formula	symmetry	case	method	remark	net magnetic moment [μB/atom]	measured
SnMnBaSb	Cmcm, orthorhombic	-	r2SCAN	-	1.0	-
Cu$_3$SrO$_4$	Cmmm, orthorhombic	-	r2SCAN	-	0.1	-
PtNi3	R-3m	-	r2SCAN+rVV10	-	0.7	Ni0.75Pt0.25 (alloy): saturation moment per atom = 0.44 μB
AgAuNi$_2$	Fm-3m, cubic	on the lattice of Ni2AuSn	PBEsol	-	0.1	-
FeNaO$_3$	R-3c, rhombohedral	-	PBEsol	not the ground state	0.0	-
FeLiBr$_4$	I-4, tetragonal	-	r2SCAN+rVV10	doubtful: it relaxed to a cell whose proportions differ from the given one's by over 8%	0.8	-
NiCo$_2$Al	P4/mmm, tetragonal	-	HISS	doubtful: it relaxed to a cell whose proportions differ from the given one's by over 8%	0.7	-
Ba2IrZnO6	Fm-3m	at 12 GPa	LDA (VWN)	not the ground state	0.2	-